{"formula": "double perovskite Ba2ScTaO6", "sg": "Fm-3m", "xc": "hybrid DFT (HSE06)", "average volume per atom [Å³ per atom]": 13.9}
{"formula": "ScPb", "sg": "Cmcm", "xc": "hybrid DFT (HSE06)", "remark": "without LO-TO splitting", "maximum zone-center phonon frequency (no LO-TO splitting) [cm⁻¹]": 208}
{"formula": "Pt₂Ta", "sg": "Immm", "xc": "hybrid DFT (HSE06)", "polycrystalline shear wave velocity [km s⁻¹]": 2.397, "Debye temperature from elastic wave velocities [K]": 319.2}
{"formula": "MoP", "sg": "P-6m2", "case": "+1% biaxial strain in the (11-20) plane", "xc": "DFT (r2SCAN)", "density of electronic states g(E) within roughly 0.2 eV on either side of the Fermi level [states/eV per atom]": 0.377, "Fermi velocity averaged over the Fermi surface [10⁵ m/s]": 6.341, "direction-averaged ω_p [eV]": 5.441, "direction-averaged ρλ [10⁻¹⁶ Ω m²]": 11.60, "strain energy per atom [meV per atom]": 4.263, "mean in-plane normal stress in the tension-positive convention [GPa]": 4.723}
{"formula": "In₂N₄ScY", "sg": "P2/m", "case": "+2.4% biaxial strain in the (001) plane", "xc": "DFT (PBEsol)", "computed lowest direct bandgap [eV]": 1.794}
{"formula": "Au₄Ti", "sg": "I4/m", "case": "+0.75% uniaxial strain along [100]", "xc": "DFT-LDA", "density of electronic states g(E) within roughly 0.2 eV on either side of the Fermi level [states/eV per atom]": 0.684}
{"formula": "CdSeTeZn", "sg": "R3m", "xc": "DD-RSH-CAM", "computed lowest direct bandgap [eV]": 1.774}
{"formula": "Pt₂SrZn₃", "sg": "P6/mmm", "case": "+1.12% shear strain between [11-20] and [1-100]", "xc": "DFT (r2SCAN)", "average distance from each atom to its closest neighbor [Å]": 2.700, "minimum distance from Zn to its nearest neighbors [Å]": 2.598, "first-shell Zn bond distance (max.) [Å]": 2.800}
{"formula": "V5Ge", "sg": "Cmmm", "xc": "DFT (r2SCAN)", "total EPC strength λ": 0.467, "electronic mean free path ℓ at 300 K [nm]": 3.631}
{"formula": "Ag₃Se₄Ta", "sg": "P-43m", "xc": "rMS-RPBEl", "formation energy per atom [eV atom⁻¹]": -0.40}
{"formula": "Ag₃Cu₃Mo₂", "sg": "Amm2", "xc": "DFT (r2SCAN)", "density of electronic states g(E) within roughly 0.2 eV on either side of the Fermi level [states/eV per atom]": 0.823}
{"formula": "SnPtS3Se", "sg": "Cm", "case": "+3% uniaxial strain along [001], other dimensions held", "xc": "r²SCAN+D3(BJ)", "average distance from each atom to its closest neighbor [Å]": 2.459, "minimum distance from Sn to its nearest neighbors [Å]": 2.568, "first-shell Sn bond distance (max.) [Å]": 2.676}